compound, symmetry, method, shear modulus G [GPa], Young modulus [GPa]
lithium lutetium carbide LiLuC, "P4/nmm, no. 129", DFT-r2SCAN, 61.5, 151
intermetallic Ti₆PdAg₂, "I4/mmm, no. 139", DFT-r2SCAN, 54, 143
NiAsSe, P213, DFT-PBE, 54, 138
intermetallic Nb₃Ni, "Pm-3n, no. 223", DFT-r2SCAN, 84, 219
terbium metaborate, "Ibam, no. 72", DFT-PBE, 61.2, 161
RbMn2AlO6, P2/m, r²SCAN+rVV10, 41, 104
europium cobalt silicide EuCo₂Si₂, "I4/mmm, no. 139", DFT-PBE, 82.8, 199
WCoGe, Pnma, DFT-r2SCAN, 86, 229